formula  symmetry  system  theory  result  expt.
Al6B2N2AsP5  P1, triclinic  -  PET-OMat-S (machine-learned potential)  formation energy from the elements -0.42 eV/atom  -
Y8BiTe4Se3  R-3m  neutral Te-on-Se antisite, 32-atom cell  r2SCAN  average outward breathing displacement of the defect's nearest neighbours 0.190 Å; max. displacement of host atoms 0.197 Å  -
CoIrSrB2  I-4m2, tetragonal  -  HSE06  theoretical E_gap 0.00 eV  -
SnMnLi2Se4  I-4, tetragonal  -  HSE06  theoretical maximum gap around the Fermi energy 2.562 eV; theoretical electronic gap between occupied and empty levels 2.562 eV; max. atomic spin moment m_s 4.468 Bohr magnetons  SnMnLi2Se4 (orthorhombic): band gap = 2.03 eV